Simulation summary

formula & symmetry & functional & net spin moment [μB/atom] \\
\hline
Na$_{3}$CoH$_{6}$ & #225 & DFT (PBE) & 0.00 \\